First-principles data

[DFT (r2SCAN)] MgNi3 (C2/m), Cd substituting for Mg (20-fold site), 1 in 9: lattice constant a = 8.195 Å, lattice constant b = 4.733 Å, lattice constant c = 8.271 Å, mean distance from the doped site to its 20 nearest neighbours = 3.003 Å, change in volume per atom = 0.232 %
[HISS] YTiNO2 (I212121), neutral Ti vacancy, 40-atom cell: calculated gap between filled and empty levels = 1.984 eV, net spin moment of the cell = 2 μB, largest spin moment on one atom = 0.390 μB
[DFT (PBEsol)] Sr2In2O5 (100) surface (C2/m, no. 12), t_film = 4.8 Å: surface energy = 0.60 J/m2
[hybrid DFT (HSE06)] In3Te2, film with its surfaces parallel to the (11-20) planes, t ≈ 9 Å, outermost In atoms replaced with Ga: calculated band gap = 0.00 eV
[DFT (PBEsol)] ZnTiO3 (P-1, no. 2): calculated smallest direct gap = 3.277 eV; vs expt.: ZnTiO3 (R-3): band gap 3.1 eV
[DFT (r2SCAN)] Ta12Cr (10-11) surface (R-3m, no. 166), t_film = 13.8 Å: surface energy = 2.60 J/m2
[MACE-MPA-0 (machine-learned potential)] Pb3CdSnS5 (R3m, no. 160): lowest optical phonon at the zone centre (negative if imaginary) = 28.30 cm⁻¹
[r²SCAN+rVV10+SOC] Ni2AuSn4 (R-3m, no. 166), palladium replacing gold, 1 of 4 replaced (remark: doubtful: it includes the strain energy of another functional's geometry): substitution energy = -0.60 eV